Computed values

crystal, symmetry, case, method, remark, result
AlGa3TiO8, Cm, at 5 GPa, DD-PBE0+SOC, -, computed bandgap 5.20 eV
HgCd4SSe4, "R3m, #160", using the HgZn4SSe4 cell parameters, r²SCAN+rVV10, -, computed minimum direct band gap 0.744 eV
Ga2MoWO8F2, "P-4m2, #115", "under uniaxial strain of +1.6% in the [100] direction, other dimensions fixed", PET-OMat-S+D3(BJ) (machine-learned potential), -, lowest optical-branch frequency at the BZ center (negative for an imaginary mode) 57.36 cm^-1
In2GaAlAs3P, Cm, -1% biaxial strain in the (001) plane, MN15-L, -, computed minimum direct band gap 1.324 eV
Hf2WNi, "P4/mmm, #123", -, r²SCAN, -, D_calc 14.52 g/cm³; mean NN distance 2.806 Å; a-axis lattice constant 3.266 Å; c-axis length 6.428 Å; ⟨d⟩ from the Hf site to its 14 NNs 3.000 Å
Nb2Cu, "I4/mcm, #140", -, HSE, -, DOS within ~0.2 eV of E_F 0.582 states/eV per atom
GaAlS2Se, "Cm, #8", -2.4% uniaxial strain parallel to [010], HSE, -, computed bandgap 3.01 eV
PtNiAl2, Fm-3m, -, GAM, -, average volume per atom 13.5 Å3/atom
Pd3IrGeSi3, "R3, #146", -, r²SCAN, -, lowest optical-branch frequency at the BZ center (negative for an imaginary mode) 76.18 cm^-1
Zn2Si2As3P, "C2, #5", -, GGA-PBEsol, -, maximum phonon frequency at Γ (simulation cell) 451.5 cm^-1; ZnSiP2–ZnSiAs2 mixing energy (I-42d endmembers as reference) 3.331 meV per atom
MgAgP, P4/nmm, -, r²SCANh, -, average volume per atom 17.5 Å3/atom
Pb4Cd2S3Se3, "C2/m, #12", +1.5% uniaxial strain parallel to [010], GGA-PBEsol, without LO-TO splitting, top zone-centre optical mode 206 cm^-1